| Crystal | Theory | Remark | Relative energy of the lower-edge step site (terrace = 0) [eV] |
|---|---|---|---|
| a single Co adatom at a B step (with a triangular microfacet) of Zr(0001) | RPBE | the program warned about an electronic state; functionals disagree on its spin; the slab's magnetism may be an artefact | -0.430 |
| single W adatom at a close-packed step on vicinal Ta(110) | r²SCAN+rVV10 | the program warned about an electronic state; the slab's magnetism may be an artefact | -1.315 |
| lone Au adatom at a square-microfaceted A step on Rh(111) | RPBE | - | -0.537 |
| lone Ta adatom at a square-microfaceted A step on Hf(0001) | DFT (PBEsol) | functionals disagree on its spin | -1.377 |
| a single Cr adatom at an A step (with a square microfacet) of Ag(111) | RPBE | - | -0.490 |
| single Pd adatom at a close-packed step on vicinal Cu(100) | DFT (PBEsol) | - | -0.504 |
| single Mg adatom at a close-packed step on vicinal Al(100) | r²SCAN+rVV10 | - | -0.291 |
| a single Pt adatom at a B step (with a triangular microfacet) of Mg(0001) | DFT (PBEsol) | the adatom is metastable, as it's lower once it enters or rearranges the surface | -1.133 |
| a single Au adatom at a B step (with a triangular microfacet) of Pd(111) | r²SCAN+rVV10 | the slab's magnetism may be an artefact | -0.764 |
| lone Ir adatom at a square-microfaceted A step on Ni(111) | r²SCAN+rVV10 | - | -1.558 |
| a single Sn adatom at a B step (with a triangular microfacet) of Au(111) | RPBE | - | -0.372 |
| a single Zr adatom at an A step (with a square microfacet) of Ir(111) | DFT (PBEsol) | - | -1.425 |